{"formula": "ordered CuAlTe1.5S0.5(11-1) surface", "sg": "C2, No. 5", "xc": "DFT-r2SCAN", "surface energy [J/m2]": 0.41}